DFT results

Calculations on the complex formed by substitutional Se and substitutional B in Si (net spin 0 μB at charge +1 and 1 μB at charge 0) with DFT-r2SCAN (remark: such barriers missed their lab check, and real ones can be far lower) yield a nonradiative electron capture barrier in the Marcus approximation, charge state +1 before capture of 0.44 eV and a ΔE_b for hole capture, q = 0 (classical, from potential energy curves along the configuration coordinate) of 2.29 eV.